First-principles data

Within HSE06-D3(BJ)//r2SCAN+rVV10, the etch reaction CuCl(s) + 2 N2H4(g) → CuCl(N2H4)2(g) of bulk solid CuCl [F-43m] (remark: only r2SCAN+rVV10 has a lab check's verdict) is found to have a ΔE_overall per atom removed of 0.23 eV.
The reaction Mn* + 2 Cl* + 2 CH3OH(g) → Mn vacancy + Mn(OCH3)2(g) + 2 HCl(g) at a top Mn atom (originally bonded to 5 Cl) on MnCl2(10-14) (1.58 nm² supercell) was studied in HSE06-D3(BJ)//r2SCAN+rVV10 (remark: r2SCAN+rVV10 missed its lab check on which materials etch), where its ΔE_overall per atom removed equals 4.93 eV.
Within HSE06-D3(BJ)//r2SCAN+rVV10, the reaction Ga* + 3 F* + Si(CH3)3(OCH3)(g) → Ga vacancy + GaF2(OCH3)(g) + SiF(CH3)3(g) at a top Ga atom (originally bonded to 6 F) on GaF3(01-12) at its sixfold site (2.01 nm² cell) (remark: r2SCAN+rVV10 missed its lab check on which materials etch) is found to have a ΔE_overall per atom removed of 3.80 eV.
The reaction Zr* + 4 F* + 2 Zn(C2H5)2(g) → Zr vacancy + ZrF2(C2H5)2(g) + 2 ZnF(C2H5)(g) at a top Zr atom (originally bonded to 6 F) on amorphous-state ZrF4 (1.39 nm² supercell) was studied in ωB97M-V//r2SCAN+rVV10 (remark: r2SCAN+rVV10 missed its lab check on which materials etch; one site of one small amorphous model), where its ΔE_overall per atom removed equals 5.38 eV.
The reaction Hf* + 4 F* + CO(g) → HfF4(CO)(g) at the added Hf atom (originally bonded to 6 F) on HfF4(100) with one added HfF4 unit (1.52 nm² supercell) was studied in RPBE//r2SCAN+rVV10 (remark: not checked against measurements), where its ΔE_overall per atom removed equals -0.24 eV.
The reaction Mg* + 2 Cl* + CH3SH(g) → Mg vacancy + MgCl(SCH3)(g) + HCl(g) at a top Mg atom (originally bonded to 5 Cl) on MgCl2(10-14) (1.56 nm² supercell) was studied in r2SCAN+rVV10 (remark: this method missed its lab check on which materials etch), where its ΔE_overall per atom removed equals 4.29 eV.
Within r2SCAN+rVV10, the reaction Sc* + 3 F* + 2 CH3COOH(g) → Sc vacancy + ScF(CH3COO)2(g) + 2 HF(g) at a top Sc atom (originally bonded to 5 F) on (100) ScF3 at the fivefold site (1.62 nm² supercell) (remark: this method missed its lab check on which materials etch; includes a rearrangement of the surface; the vacancy's form may be peculiar to r2SCAN+rVV10) is found to have a ΔE_overall per atom removed of 4.78 eV.
The reaction Fe* + 3 F* + 2 CH4(g) → Fe vacancy + FeF(CH3)2(g) + 2 HF(g) at a top Fe atom (originally bonded to 5 F) on FeF3(01-12) at its fivefold site (1.33 nm² cell) was studied in rev-vdW-DF2//r2SCAN+rVV10 (remark: r2SCAN+rVV10 missed its lab check on which materials etch), where its ΔE_overall per atom removed equals 6.06 eV.
Within RPBE//r2SCAN+rVV10, the reaction Zn* + 2 F* + 2 Hacnac(g) → Zn vacancy + Zn(acnac)2(g) + 2 HF(g) (acnac = 4-iminopent-2-en-2-olate) at a top Zn atom (originally bonded to 4 F and 1 O) on fluorinated wurtzite ZnO(10-10), with 11.9 F per nm² (1.34 nm² cell) (remark: r2SCAN+rVV10 missed its lab check on which materials etch; the surface is metastable, as it has a lower form) is found to have a ΔE_overall per atom removed of 1.04 eV.
The reaction Hf* + 4 Cl* + PF3(g) → Hf vacancy + HfCl4(PF3)(g) at a top Hf atom (originally bonded to 4 O and 3 Cl) on Cl-terminated (-111) surface of monoclinic HfO2 with 9.2 Cl atoms per nm² (1.31 nm² supercell) was studied in HSE06-D3(BJ)//r2SCAN+rVV10 (remark: not checked against measurements; includes the strain of a crowded layer; may include a rearrangement of the surface), where its ΔE_overall per atom removed equals 1.58 eV.
The reaction Sn* + 4 F* + iPrOH(g) → Sn vacancy + SnF3(OiPr)(g) + HF(g) at a top Sn atom (originally bonded to 5 O and 1 F) on fluorinated rutile SnO2(110), with 9.3 F per nm² (1.29 nm² cell) was studied in HSE06-D3(BJ)//r2SCAN+rVV10 (remark: r2SCAN+rVV10 missed its lab check on which materials etch; sensitive to the slab's thickness), where its ΔE_overall per atom removed equals 5.83 eV.
Within rev-vdW-DF2//r2SCAN+rVV10, the reaction Hf* + 4 F* + 3 Hacac(g) → Hf vacancy + HfF(acac)3(g) + 3 HF(g) at a top Hf atom (originally bonded to 6 F) on amorphous-state HfOF2 (1.39 nm² supercell) (remark: r2SCAN+rVV10 missed its lab check on which materials etch; one site of one small amorphous model) is found to have a ΔE_overall per atom removed of 2.26 eV.